{"compound": "Sc2Cu2S2TeSe", "space_group": "Cm", "method": "SCAN", "remark": "doubtful: it includes the strain energy of another functional's geometry", "mixing energy relative to ScCuSSe and ScCuSTe in the C2/m structure [meV/atom]": 12.37}